Computed values

Compound & Symmetry & Case & experiment & Functional & Remark & Result \\
\hline
silver aluminate & No. 33 & ε$_{biax}$ = -1.2% in the (001) plane & unstrained AgAlO2 (orthorhombic β, Pna21): band gap = 2.95 eV & DFT-PBEsol & - & theoretical band gap 0.80 eV \\
Pd$_5$IrAg$_2$ & No. 10 & - & - & PET-OMat-S (machine-learned potential) & - & incompressibility 157 GPa \\
Sr$_6$SnSiO$_2$ & No. 225 & - & - & DFT-HSE06 & - & theoretical band gap 0.22 eV \\
Si$_5$C$_3$ & No. 160 & +2% uniaxial strain parallel to [0001] & - & Tersoff (force field) & without LO-TO splitting & highest Γ-point phonon frequency 1143 cm-1 \\
ZrTiAg & No. 123 & - & - & DFT-HSE06 & - & mean density of states in a window of roughly ±0.2 eV centred on E$_F$ 0.382 states/eV per atom; Voigt–Reuss–Hill shear modulus 50.56 GPa; Hill Young's modulus E$_H$ 131.7 GPa; elastic tensor component C$_{11}$ 186.5 GPa; elastic tensor component C$_{12}$ 50.63 GPa; elastic tensor component C$_{13}$ 96.76 GPa \\
Ga$_2$Al$_4$N$_5$P & No. 156 & - & - & r²SCAN+rVV10 & - & mean density of states in a window of roughly ±0.4 eV centred on E$_F$ 0.046 states/eV per atom \\
MgInZr$_8$Au$_2$ & No. 139 & - & - & DFT-PBEsol & - & mean density of states in a window of roughly ±0.4 eV centred on E$_F$ 0.885 states/eV per atom; Voigt–Reuss–Hill shear modulus 34.94 GPa; Hill Young's modulus E$_H$ 93.81 GPa; elastic tensor component C$_{11}$ 121.0 GPa; elastic tensor component C$_{12}$ 74.39 GPa; elastic tensor component C$_{13}$ 96.68 GPa \\
AuAgIn$_3$Sn & No. 25 & external pressure of 4.5 GPa & - & r²SCAN+SOC & - & V/N 22.7 A^3/atom \\
MgLiCuSnS$_4$ & No. 82 & - & - & DFT-PBEsol & doubtful & static dielectric constant κ 9.2 \\
GeSiCSn & No. 156 & - & - & MACE-MPA-0 (machine-learned potential) & - & V/N 18.7 A^3/atom \\
CsHO & No. 36 & ε$_{biax}$ = -1.5% in the (001) plane & - & DFT-HSE06 & - & V/N 19.0 A^3/atom \\
Ti$_2$NAs & No. 194 & - & - & DFT-PBEsol & - & ρ(300 K) 24.0 μΩ cm \\